First-principles data

gaseous LuI, name: lutetium monoiodide
functional: binary-encounter-Bethe (BEB) theory on Hartree-Fock orbitals with an ωB97M-V threshold
remark: not checked against measurements; Hartree-Fock's electronic state may differ from DFT's
8 eV total electron ionisation (EI) cross-section: 0.376 Å²
10 eV total electron ionisation (EI) cross-section: 1.20 Å²
12 eV total electron ionisation (EI) cross-section: 2.70 Å²
15 eV total electron ionisation (EI) cross-section: 4.89 Å²
20 eV total electron ionisation (EI) cross-section: 7.34 Å²
30 eV total electron ionisation (EI) cross-section: 9.64 Å²

gas-phase reaction Rh(acac)3 → Rh(acac)2 + acac, acac: acetylacetonato
functional: a collision-limit estimate on ωB97M-V//PBE0-D3(BJ)
remark: not checked against measurements
log10 of an upper bound on the high-pressure rate constant in s⁻¹ at 200 °C: -8.4
log10 of an upper bound on the high-pressure rate constant in s⁻¹ at 300 °C: -3.0
log10 of an upper bound on the high-pressure rate constant in s⁻¹ at 400 °C: 0.8